Computed values

COOH(a) → CO(a) + OH(a) at the Al-terminated RuAl(100) surface; rev-vdW-DF2 (remark: not checked against measurements); reaction energy (each species adsorbed separately) -0.30 eV
dissociation of adsorbed MoH into adsorbed Mo and H on Mo(111); optB88-vdW//rev-vdW-DF2 (remark: this method puts whole depositions too far uphill); reaction energy (each species adsorbed separately) 0.06 eV
amorphous MgSiO3 network, reaction Si-O + NH3 → Si-NH2 + H-O of one molecule with one Si-O bond, local environment of one typical 1.62 Å bond: 4 O around the attacked Si, 1 Si and 3 Mg around the departing O, with angles of 80°, 128° and 139° to the bond at the latter; r2SCAN+rVV10 (remark: this method missed its lab check on reaction energies; a learned potential made the glass; other bonds change too; the search is unsure in glasses with a metal; includes a settling of the glass itself; counted from a lower form of the glass); reaction energy (from the free gas and the empty glass, negative if favourable) 1.71 eV
the reaction SiF2I2* → SiFI2* + F* on Si-terminated C49-TiSi2(021) (axes a < c < b); rev-vdW-DF2 (remark: not checked against measurements); reaction energy (each species adsorbed separately) -0.63 eV
Ir(CH2CHCH2)(ad) + H(ad) → Ir(ad) + CH3CHCH2(ad) on IrSi(011) (Si termination, b < a < c); r2SCAN+rVV10//rev-vdW-DF2 (remark: this method puts whole depositions too far uphill); reaction energy (each species adsorbed separately) 1.09 eV
amorphous Si3N4 surface with 4.3 NH2 nm⁻² and 4.3 NH nm⁻², reaction N-H* + Ru(tmm)(CO)3 → N-Ru(CO)3(tmm·H)* (Ru(tmm)(CO)3 = tricarbonyl(trimethylenemethane)ruthenium) at a full inhibitor layer of trichloro(propyl)silane (bound by Si(nPr)Cl3 + H* → SiC3H7Cl2* + HCl; 2.6 per nm²), less one molecule per cell,, simulation cell cross-section 1.16 nm²; optB88-vdW//r2SCAN+rVV10 (remark: not checked against measurements; its edge-sharing tetrahedra may be unusually reactive; one patch of a glass that a learned potential made; the slab has a lower form); reaction energy (from the separated reactants to the adsorbed products) 0.60 eV
amorphous SiO2 with 4.1 OH per nm², reaction O-H* + HfCl4 → O-HfCl3* + HCl at a full inhibitor layer of butanoic acid (bound by nPrCOOH + OH* → C4H7O2* + H2O; 3.4 per nm²), less one molecule per cell,, 1.45 nm² cell; r2SCAN+rVV10 (remark: not checked against measurements; one patch of a glass that a learned potential made; the separated products may be too high; the slab has a lower form); reaction energy (from the separated reactants to the separated products) -0.59 eV
amorphous HfO2 with 6.7 OH per nm², reaction O-H* + Hf(MeCp)2Me(OMe) → O-Hf(MeCp)2Me* + MeOH (Hf(MeCp)2Me(OMe) = methoxo(methyl)bis(methylcyclopentadienyl)hafnium) at a full inhibitor layer of aniline (bound by aniline + OH* → C6H6N* + H2O; 4.2 per nm²), less one molecule per cell,, 1.19 nm² cell; r2SCAN+rVV10 (remark: not checked against measurements; a surface atom is drawn up, over an unknown barrier; one patch of a glass that a learned potential made); reaction energy (from the separated reactants to the adsorbed products) 0.79 eV; reaction energy (from the separated reactants to the separated products) 1.26 eV
the reaction CCHCH2CCCH2CH2CO* + O* → CCHCHCCCH2CH2CO* + OH* on Ir(211); optB88-vdW//rev-vdW-DF2 (remark: not checked against measurements); reaction energy (each species adsorbed separately) -0.32 eV
the reaction AlH(CH3CH(CH3)O)* → Al(CH3CH(CH3)O)* + H* on Al-terminated γ-TiAl(110); r2SCAN+rVV10//rev-vdW-DF2 (remark: this method puts whole depositions too far uphill; the slab's lower magnetic state isn't used); reaction energy (each species adsorbed separately) -0.08 eV
BN(C(CH3)(NCH3))(CH3)* → Me-amd* + B* on Ni(111), Me-amd: N,N'-dimethylacetamidinate; RPBE//rev-vdW-DF2 (remark: not checked against measurements); reaction energy (each species adsorbed separately) 1.68 eV
the reaction RhO2* → RhO* + O* on Rh(211); rev-vdW-DF2 (remark: this method puts whole depositions too far uphill); reaction energy (each species adsorbed separately) -0.27 eV
MoO2NCl* dissociation to MoO2N* and Cl* on the Mo/N termination of β-Mo2N(001); RPBE//rev-vdW-DF2 (remark: this method puts whole depositions too far uphill); reaction energy (each species adsorbed separately) -0.12 eV
elementary step RuH(PF2)2(PF3)* + * → RuH(PF2)2* + PF3* on Ru(0001); rev-vdW-DF2 (remark: this method puts whole depositions too far uphill); reaction energy (each species adsorbed separately) 0.08 eV
a-TiO2 slab with 4.1 surface OH per nm², reaction O-H* + hexyne → O-(hexyne·H)* (hexyne = 3-hexyne), simulation cell cross-section 1.46 nm²; optB88-vdW//r2SCAN+rVV10 (remark: not checked against measurements; one patch of a glass that a learned potential made); reaction energy (from the separated reactants to the adsorbed products) -1.32 eV
PSG with a cation fraction P/(P + Si) of 1/9 (model Si32P4O74), reaction Si-O + HCl → Si-Cl + H-O of one molecule with one Si-O bond, local geometry of one site selected for a low transition state: Si–O 1.63 Å, Si–O–Si 127°, 4 O nearest neighbours at the attacked Si, 2 Si at the leaving O; r2SCAN+rVV10 (remark: this method missed its lab check on reaction energies; the glass is a bond-switching model); reaction energy (from the free gas and the empty glass, negative if favourable) 0.18 eV
reaction ScCp2Cl* + Al(N(CH3)2)2* → ScCp2* + Al(N(CH3)2)2Cl* on Al/Sc-terminated Al3Sc(111); RPBE//rev-vdW-DF2 (remark: this method puts whole depositions too far uphill); reaction energy (each species adsorbed separately) 0.63 eV
reaction SiCl3I(a) → SiCl2I(a) + Cl(a) on δ-Ni2Si(100), Ni termination, b < a < c axis convention; r2SCAN+rVV10//rev-vdW-DF2 (remark: not checked against measurements; a bond is so stretched that an adsorbate may be little more than its pieces); reaction energy (each species adsorbed separately) -1.54 eV
cleavage of hydrogen from surface-bound CH3NH, with CH2NH and H both staying adsorbed, on Al3Ta(110) terminated by aluminum; RPBE//rev-vdW-DF2 (remark: not checked against measurements); reaction energy (each species adsorbed separately) 1.45 eV
decomposition SiH2I* → SiH2* + I* over MnP-structured RhSi (011), Si termination, axes b < a < c; optB88-vdW//rev-vdW-DF2 (remark: not checked against measurements); reaction energy (each species adsorbed separately) -0.09 eV
cleavage of oxygen from surface-bound OSiO, with SiO and O both staying adsorbed, on θ-CuAl2(001) terminated by aluminum; r2SCAN+rVV10//rev-vdW-DF2 (remark: not checked against measurements; the surface itself rearranges); reaction energy (each species adsorbed separately) -0.27 eV
Si(111), with one H on each top Si atom, etch step (*Si)SiHF2 → *SiH + SiF2(g) (SiF2 leaving), 1.15 nm² cell; ωB97M-V//r2SCAN+rVV10 (remark: r2SCAN+rVV10 missed its lab check on desorption); reaction energy (to the separated products) 1.49 eV; desorption energy of the gaseous product 0.14 eV
reaction CN* → C* + N* on Si-terminated hexagonal MoSi2(10-11); rev-vdW-DF2 (remark: not checked against measurements; the surface itself rearranges); reaction energy (each species adsorbed separately) 0.01 eV
elementary step CH3CH(CH3)NC(CH3)(O)NCH(CH3)CH3* + * → CH3CH(CH3)NC(CH3)O* + CH3CH(CH3)N* on Cu(111); r2SCAN+rVV10//rev-vdW-DF2 (remark: not checked against measurements); reaction energy (each species adsorbed separately) -2.03 eV
pristine TiN(100), reaction MoF6 → MoF6* (between the inhibitors) at a full inhibitor layer of aniline (bound by aniline → C6H6N* + ½ H2; 4.5 per nm²), simulation cell cross-section 1.78 nm²; r2SCAN+rVV10 (remark: not checked against measurements); reaction energy (from the separated reactants to the adsorbed products) -2.29 eV
H-covered 4H-SiC(000-1) with bilayer steps, reaction H(g) + H* → H2(g) (abstraction by a radical) at a surface Si atom at a step's edge, 2.62 nm² cell; RPBE//r2SCAN+rVV10 (remark: not checked against measurements); reaction energy (from the separated reactants to the separated products) -0.89 eV
elementary step CoH(PF3)* → Co(PF3)* + H* at the Co/Si-terminated (100) surface of CoSi; optB88-vdW//rev-vdW-DF2 (remark: this method puts whole depositions too far uphill); reaction energy (each species adsorbed separately) 0.44 eV
bare (110) face of tungsten, reaction Ru(dmpd)2 → Ru(dmpd)* + dmpd* (Ru(dmpd)2 = bis(2,4-dimethylpentadienyl)ruthenium), simulation cell cross-section 1.13 nm²; rev-vdW-DF2//r2SCAN+rVV10 (remark: not checked against measurements); reaction energy (from the separated reactants to the adsorbed products) -4.90 eV
reaction Mo((CH3)3CN)(N(CH3)2)* → Mo((CH3)3CN)* + N(CH3)2* on Si-terminated Mo3Si(110); optB88-vdW//rev-vdW-DF2 (remark: this method puts whole depositions too far uphill); reaction energy (each species adsorbed separately) 0.40 eV
surface reaction SiCl3N(C(CH3)(NCH(CH3)2))(CH(CH3)2)(ads) → iPr-amd(ads) + SiCl3(ads) on the Ni/Si termination of NiSi(111), iPr-amd: N,N'-diisopropylacetamidinate; rev-vdW-DF2 (remark: not checked against measurements; a lower, chelated state may have been missed); reaction energy (each species adsorbed separately) -1.64 eV
AlN(0001), with three F for every four top Al atoms, etch step *AlF2 + HCl(g) → *AlF2-Cl + H (on 1 N) (HCl splitting its H-Cl bond), 1.00 nm^2 surface supercell; r2SCAN+rVV10 (remark: not checked against measurements; other bonds change too; the polar slab has an unscreened field; the product isn't quite the equation's); reaction energy (from the separated reactants to the product) -0.81 eV
reaction SiF* → F* + Si* on Si/Ti-terminated Ti5Si3(0001); r2SCAN+rVV10//rev-vdW-DF2 (remark: not checked against measurements; run without spin, with rev-vdW-DF2's change with spin added; the program warned about an electronic state); reaction energy (each species adsorbed separately) -1.33 eV